First-principles data

Formula & Symmetry & Case & Functional & Result \\
\hline
ZnGaPS & R3m, No. 160 & (0001) biaxial strain, ε = -1% & SevenNet-l3i5 (machine-learned potential) & ΔE vs. the undeformed cell 1.796 meV per atom; average in-plane stress (σ_xx + σ_yy)/2 (tensile > 0) -1.418 GPa \\
Pt4Pd2Si3 & Amm2 & +2.25% shear strain between [010] and [100] & PET-MAD-S 1.6 (machine-learned potential) & ΔE vs. the undeformed cell 1.316 meV per atom; shear stress 1.297 GPa \\
h-BN & P6₃/mmc, No. 194 & (0001) biaxial strain, ε = +1% & rev-vdW-DF2 & ΔE vs. the undeformed cell 5.696 meV per atom; average in-plane stress (σ_xx + σ_yy)/2 (tensile > 0) 10.29 GPa \\
LiGaO₂ & Pna2₁, No. 33 & (010)-plane biaxial strain: +1%, cell clamped out of plane & PET-OMat-S (machine-learned potential) & ΔE vs. the undeformed cell 1.424 meV per atom; average in-plane stress (σ_xx + σ_yy)/2 (tensile > 0) 1.990 GPa \\